Calculated properties

Al4As3N (space group Pm-3m, #221) by PW91 (remark: doubtful) → density of states within about 0.4 eV of the Fermi level 0.302 states/eV per atom
aluminum gallium arsenide (AlGa3As4) (space group P-4m2, #115) by HSE06@PBE → calculated band gap 1.8 eV; vs lab value: Ga0.75Al0.25As (alloy, F-43m): band gap 1.81 eV (film, 300 K, direct, reflectivity)
MoCoAl10 (space group R-3) by MACE-MPA-0 (machine-learned potential) → formation energy -0.2 eV per atom
titanium vanadium silicide (TiVSi4) (space group P2/c, #13) by DFT-LDA → density of states within about 0.4 eV of the Fermi level 0.374 states/eV per atom
Sn4P4IBr3 (space group P1, #1) by DFT (PBEsol) → density 4.733 g/cm³, mean distance to the nearest neighbour 2.637 Å, lattice constant a 7.516 Å, lattice constant b 7.561 Å, lattice constant c 7.891 Å, mean distance from I to its nearest neighbour 2.894 Å
barium strontium aluminum germanide (BaSrAl7Ge) (space group P4mm, #99), neutral interstitial O (O_i), supercell of 30 atoms by DFT (PBE) → density of states within about 0.4 eV of the Fermi level 0.311 states/eV per atom
AgCuGeSe3 (space group Cm, #8), (010) slab, film 4.1 angstroms in thickness by PBE+D3 → electron affinity 3.8 eV
Al5AsSb4 (space group Cm, #8) by PET-OMAD-S (machine-learned potential) → shear modulus (Hill average) 29.91 GPa, Young's modulus (Hill average) 75.74 GPa, highest zone-centre vibration of the computed cell 332.1 cm⁻¹, Poisson's ratio (Hill average) 0.266, Vickers hardness (empirical estimate) 4.516 GPa, longitudinal speed of sound in a polycrystal 4.746 km/s